Crystal & Symmetry & Functional & Remark & Formation energy referenced to the P63mc phases of CdSe and MgSe [meV per atom] \\
\hline
ordered Mg$_{0.5}$Cd$_{0.5}$Se & Cm & DFT-HSE06 & doubtful: it includes the strain energy of another functional's geometry & 2.459 \\
Mg$_2$CdSe$_3$ & Cmc2$_1$ & PBEsol+D3(BJ) & doubtful: it includes the strain energy of another functional's geometry & 2.456 \\